Simulation summary

Cd3Zn5S6Te2 [P3m1]
functional: DFT-PBEsol
remark: doubtful: the gap is so narrow that the bands may be inverted
me*: 0.10 m_e

Y2Al3BN6 [R3]
functional: SCAN+rVV10
me*: 0.36 m_e

C2H4O2SSe [Pc], under 4.5 GPa
functional: DFT (LDA)
me*: 0.82 m_e

MgLi2SiS4 [Ama2]
functional: DFT-r2SCAN
remark: doubtful: the gap is so narrow that the bands may be inverted
me*: 0.37 m_e

Y4Hf3Ge3O18 [Cm]
functional: DFT-r2SCAN
remark: doubtful
me*: 0.70 m_e

Li3Y3Pd2PtSi3 [Cc]
functional: DFT-PBEsol
me*: 0.74 m_e

potassium tetrachloroaurate [P21/c], +1.6% [010] uniaxial strain
functional: WC
me*: 0.94 m_e

C10H4Cl5NO2S [P-1], uniaxial strain ∥ [001]: -3%, transverse dimensions constant
functional: rev-vdW-DF2
me*: 4.18 m_e

InGaO3 [P61]
functional: DFT-PBEsol
me*: 0.32 m_e

Ba2SOCl2 [C2]
functional: PBEsol+D3
me*: 1.00 m_e

boron nitride [R3m]
functional: DFT-r2SCAN
me*: 0.49 m_e

CsRbK2Sr4Bi4 [I4mm], +0.8% biaxial strain in the (001) plane
functional: GLLB-SC
me*: 0.21 m_e

MgZnC [P-43m]
functional: DFT-r2SCAN
me*: 0.61 m_e

MgLa2GeO6 [R-3], under biaxial strain of -1% in the (0001) plane
functional: DFT-r2SCAN
me*: 1.45 m_e

ordered Ga0.2Al0.8As [I-4m2], uniaxial strain ∥ [110]: +2%, transverse dimensions constant
functional: DFT-HSE06
remark: doubtful
me*: 0.32 m_e

Al2PAs [Pmn21], -1.2% uniaxial strain along [010]
functional: PBEsol+D3(BJ)
me*: 0.32 m_e

magnesium metastannate [Cmcm]
functional: EV93
me*: 0.27 m_e

Cs2PbTe2 [Ibam], +1.2% biaxial strain in the (001) plane
functional: DFT-HSE06
remark: doubtful
me*: 1.17 m_e

Br [I-43m]
functional: mBEEF
me*: 0.89 m_e

Ag2Zn2AlGaSe6 [P1]
functional: DFT-HSE06
me*: 0.14 m_e

In2Se5 [Cc], -2% uniaxial strain along [100]
functional: rev-vdW-DF2
me*: 0.23 m_e

MgCdZnHgTe4 [Pmm2], +2% [010] uniaxial strain
functional: mBJ
me*: 0.15 m_e

C8H8N18O8 [P-1], +2% biaxial strain in the (001) plane
functional: rVV10
remark: doubtful
me*: 8.30 m_e

CSe2 [P42/mnm]
functional: rVV10
remark: doubtful
me*: 0.80 m_e

alpha-rhombohedral boron
functional: optB88-vdW
remark: doubtful
me*: 1.59 m_e
experimental value: B (β-rhombohedral, R-3m): electron mass 4.5 m_e

Rb2MgBr2Cl2 [I4/mmm]
functional: DFT-r2SCAN
me*: 0.38 m_e

diphosphorus trisulfide [Pnma]
functional: rev-vdW-DF2
me*: 0.34 m_e

HfGeSi2O8 [P3]
functional: TPSS
me*: 0.68 m_e

ordered AlAs0.8Sb0.2 [I-4]
functional: PBEsol+D3
remark: doubtful
me*: 0.31 m_e

indium monosulfide [P63/mmc]
functional: TASK
me*: 0.27 m_e
experimental value: InS (orthorhombic, Pnnm): electron mass 0.4 m_e

α-calcium fluoride, (110) biaxial strain, ε∥ = +3%, ε⊥ = 0
functional: DFT-r2SCAN
me*: 0.56 m_e

C8H20AuF6N4P [C2/m], at 1 GPa
functional: HSE06+D3
remark: doubtful
me*: 1.74 m_e